[PBE+D3(BJ)] MnS2 (P-1) (remark: doubtful: the gap is so narrow that the bands may be inverted): mean electron effective mass = 3.92 electron masses